Computed values

amorphous InGaZnO4 with 6.9 OH per nm², etch step *Ga + *OH + HI(g) → *Ga-I + H2O(g) (HI turning OH into H2O, with its I going to Ga), 1.16 nm² cell
functional: r2SCAN+rVV10
remark: one patch of a glass that a learned potential made; the surface is metastable, as it has a lower form
length of the new Ga-I bond in the product: 2.50 Å